First-principles data

When Sn substituting for Mg in CaMgCu (P21/c) (1 in 8) is calculated with DFT-PBEsol, the substitution energy is -1.1 eV.
When a slab cut parallel to the (10-11) plane of Au3Ba4 (t ≈ 9 Å, outermost Ba atoms replaced with Sr) is calculated with hybrid DFT (HSE06), the calculated band gap is 0.0 eV.
When the EuH2(001) surface (Pnma) (6.9 Å thick) is calculated with DFT-PBEsol, the distance between the film's outermost nuclei is 5.455 Å and the shortest distance between two atoms is 2.269 Å.
When a free-standing 2D crystal of Zr2S3Se (Pmn2_1) (1 monolayer) is calculated with DFT (LDA), the calculated band gap is 0.7 eV.